{"formula": "Sc5Ir6Al", "sg": "Immm", "xc": "r²SCAN", "N(E_F) with SOC [per eV per atom]": 0.08, "binding energy per atom relative to free atoms (SOC included) [eV atom⁻¹]": 6.24}
{"formula": "C12H18O2S", "sg": "P-1", "xc": "r2SCAN+rVV10", "average Bader volume of C [Å3]": 8.3, "average Bader volume of H [Å3]": 6.3, "average Bader volume of O [Å3]": 14.5, "average Bader volume of S [Å3]": 24.2}
{"formula": "CaBi3S6 (calcium bismuth sulfide)", "sg": "P2_1/m", "xc": "r2SCAN+rVV10", "Bi 6s orbital occupancy per atom": 1.9, "centre of gravity of the occupied Bi 6s states with respect to the Fermi energy [eV]": -10.02, "Bi 6p orbital occupancy per atom": 2.2, "S 3p orbital occupancy per atom": 4.8, "centre of gravity of the occupied S 3p states with respect to the Fermi energy [eV]": -2.13}
{"formula": "Ti3Ge (titanium germanide)", "sg": "Pmmn", "xc": "r²SCAN", "interband ε_2 at 0.5 eV": 72, "interband ε_2 at 0.75 eV": 48, "interband ε_2 at 1 eV": 36, "interband ε_2 at 1.25 eV": 30, "interband ε_2 at 1.5 eV": 27, "interband ε_2 at 2 eV": 22}